According to DFT-r2SCAN, Cu2Al3 (P63/mmc) has a bulk modulus K of 105 GPa.
At the DFT-r2SCAN level, thorium dodecaboride (Fm-3m, no. 225) shows a bulk modulus K of 234 GPa.
According to r²SCAN+U, Ba3V2O8 (R-3m) has a bulk modulus K of 79 GPa.
At the r²SCAN+rVV10 level, NbTe3 (Cmcm, no. 63) shows a bulk modulus K of 43 GPa.
At the DFT-r2SCAN level, NaSr2Ge2 (P4/mbm) shows a bulk modulus K of 32 GPa.
According to r²SCAN+rVV10, Cd2KLaS2Te2 (P-3m1, no. 164) has a bulk modulus K of 39 GPa.
According to DFT-r2SCAN, Cs4Hg3ZnIn4Te12 (C2/c) has a bulk modulus K of 20 GPa.
According to r²SCAN+rVV10, As2Ga3GeSb (Pmn21, no. 31) has a bulk modulus K of 68 GPa.